Computed values

r2SCAN, of the electrons alone, at long wavelengths run on Ba2Zr7O16 [R-3] finished: birefringence Δn = 0.060, refractive index n = 2.144